Computed values

Within transition-state theory on rev-vdW-DF2//r2SCAN+rVV10 (no better than guessing on published processes), the initial uptake of methoxo(methyl)bis(methylcyclopentadienyl)hafnium after the inhibitor aniline (100 Pa; a full layer wherever it stays) on clean W(110) vs. a-Si₃N₄, σ(NH₂) = 4.3 nm⁻², σ(NH) = 4.3 nm⁻² (precursor at 10 Pa) (remark: this method missed its lab check on sticking probabilities; first steps on ideal surfaces, not a film's selectivity; one patch of a glass that a learned potential made; the slab has a lower form; this approach missed its lab check on selectivity; uptake on W(110) may be too high) is found to have a log10 of the uptake rate ratio of W(110) to Si₃N₄ at 150 °C of 5.8, a log10 of the uptake rate ratio of W(110) to Si₃N₄ at 250 °C of 4.8 and a log10 of the uptake rate ratio of W(110) to Si₃N₄ at 350 °C of 4.2.